The (110) surface of Zr2Co3Si4 [Cmce] (9.6 Å film) was studied in HSE, where its theoretical energy gap equals 0.00 eV.
Within LDA, the Y2S3 (010) surface [#62] (film thickness 7.7 Å) is found to have an EA of 4.19 eV.
the Pt3Ag5 (110) surface [#123] (film thickness 5.9 Å) was studied in HSE, where its work function equals 4.63 eV.
Within GGA-PBEsol, Ba2ScBiO6 [#148] (remark: doubtful) is found to have a harmonic mean of the directional hole effective masses of 2.319 m0.
A neutral Se vacancy (site 3 of 9) in Sn2Pt3SSe9 [P3m1] (45-atom cell, from the pure elements) was studied in r2SCAN+rVV10 (remark: doubtful: it includes the strain energy of another functional's geometry), where its defect formation energy equals 2.24 eV.
Neutral interstitial C in Ca2In8Ga [#123] (cell size N_atoms = 33) was studied in GGA-PBEsol (remark: doubtful: it relaxed to a cell whose proportions differ from the given one's by over 8%), where its density of states N(E) averaged over approximately EF ± 0.4 eV equals 0.439 states/eV per atom.
SnSi6C4Ge3 [#8] was studied in GFN1-xTB (tight binding), where its density of states N(E) averaged over approximately EF ± 0.4 eV equals 0.119 states/eV per atom.
Neutral interstitial H in Ba4Bi2O [#11] (cell size N_atoms = 28) was studied in AK13 (remark: doubtful: the moment doesn't fit the electron count, so bands are partly filled on this k-mesh), where its total spin moment per cell equals 0.731 Bohr magnetons and its largest single-site spin moment (m_max) equals 0.103 Bohr magnetons.
A Mn-for-Ir substitution in Fe7Ir [#123] (substituted fraction x = 1/4) was studied in r²SCAN, where its density of states N(E) averaged over approximately EF ± 0.4 eV equals 0.662 states/eV per atom, its spin polarization near the Fermi level equals -48.96 %, its total spin moment per cell equals 81.96 Bohr magnetons and its largest single-site spin moment (m_max) equals 3.483 Bohr magnetons.
Within r²SCAN, the CdZn2S2Te (11-20) surface [#156] (film thickness 4.1 Å) is found to have a valence band maximum below the vacuum level of 6.02 eV.
A W-for-Nb substitution (site 1 of 2) in NbMo3N4 [#156] (25% W-doped) was studied in HSE, where its density of states N(E) averaged over approximately EF ± 0.4 eV equals 0.278 states/eV per atom.
Mg2HfGeO6 [#146] was studied in TM (remark: doubtful: the cell isn't fully relaxed), where its formation energy from the elements equals -2.75 eV atom⁻¹.
Within SOGGA, a (101) thin film of PtTe (~14 Å thick, outermost Te replaced by S) is found to have a valence band maximum below the vacuum level of 5.23 eV.
A neutral O-site vacancy in palladinite (PdO) (32-site supercell, μ_O at the O-rich limit) was studied in GGA-PBEsol, where its defect formation energy equals 2.45 eV.
An ultrathin sheet of Pb4O2SBr2 [#12] (2L) was studied in vdW-DF-cx, where its harmonic mean of the directional hole effective masses equals 1.086 m0.
the AuZn5 (10-10) surface [#189] (film thickness 16.5 Å) was studied in r²SCAN, where its density of states N(E) averaged over approximately EF ± 0.2 eV equals 0.195 states/eV per atom.
Within PET-OMat-S+D3(BJ) (machine-learned potential), Ti3Fe5RuSi2Ge [#8] is found to have a volume of 11.7 Å3/atom.
Within EAM (force field), Ti5Co4Cu [P4/mmm] is found to have a volume of 14.3 Å3/atom.
the Mg4MnSTe4 (100) surface [#82] (film thickness 14.7 Å) was studied in HSE, where its largest single-site spin moment (m_max) equals 4.538 Bohr magnetons.
The (100) surface of Co2N [Pnnm] (6.3 Å film) was studied in MACE-MPA-0 (machine-learned potential), where its surface energy σ equals 1.53 J/m^2.
Neutral interstitial Al in La2Ir3PdAl4 [#115] (cell size N_atoms = 40) was studied in HSE, where its density of states N(E) averaged over approximately EF ± 0.4 eV equals 0.482 states/eV per atom.
A neutral Ni vacancy (site 2 of 3) in SrLa2Ni9 [R-3m] (36-atom cell) was studied in BEEF-vdW (remark: doubtful: the average over energy may be far from the value at the Fermi level itself, and can even change the other way), where its density of states N(E) averaged over approximately EF ± 0.4 eV equals 0.954 states/eV per atom.
CoMg8 [P-62m] was studied in PET-OMat-S (machine-learned potential), where its elastic stiffness c44 equals 20.63 GPa, its largest normal-mode wavenumber at the simulation cell's Brillouin-zone center equals 255.8 cm⁻¹, its Poisson's ratio from the Hill-averaged bulk and shear moduli equals 0.275, its polycrystalline P-wave velocity equals 5.268 km/s, its aggregate shear-wave velocity VS equals 2.935 km/s and its θD^el equals 353.4 K.
the V2CoNiSi2 (11-20) surface [#166] (film thickness 3.8 Å) was studied in GGA-PBEsol, where its net spin moment equals 0.49 μB per atom.
A P-for-Mo substitution in epsilon-MoO3 (substituted fraction x = 1/8) was studied in r2SCAN+rVV10, where its substitution energy equals 3.10 eV.
Hf3ZrC2Sn2 [P3m1] was studied in vdW-DF2 (remark: doubtful: it includes the strain energy of another functional's geometry), where its formation energy from the elements equals -0.62 eV atom⁻¹.
the SrCrNiP2 (100) surface [#119] (film thickness 15.2 Å) was studied in r²SCAN (remark: doubtful), where its surface energy σ equals 0.86 J/m^2.
Within GGA-PBEsol, ZnTa2N4 [#227] is found to have a volume of 11.8 Å3/atom.
Within r²SCAN, a neutral C-site vacancy (2-fold site) in CaC4O4 [#141] (cell size N_atoms = 36) is found to have a total spin moment per cell of 2 Bohr magnetons and a largest single-site spin moment (m_max) of 0.689 Bohr magnetons.
A Mg-for-Si substitution in SiO2 [#122] (substituted fraction x = 1/16) was studied in PBEsol+D3(BJ), where its total spin moment per cell equals 2 Bohr magnetons and its largest single-site spin moment (m_max) equals 0.389 Bohr magnetons.
Within GGA-PBEsol, LaGaSbBi [C2221] is found to have a lowest q = 0 optical phonon frequency ν_opt (minus sign if imaginary) of 29.90 cm⁻¹.
Within GGA-PBEsol, SrCaAg2As2 [#164] is found to have a lowest q = 0 optical phonon frequency ν_opt (minus sign if imaginary) of 10.58 cm⁻¹.